## Ti(NH3)Br2 adsorbed on N/Ti-terminated TiN(100)
rev-vdW-DF2 results
remark: this method missed its lab check
reaction energy to form it from solid titanium and gaseous HBr, NH3 and H2: -4.72 eV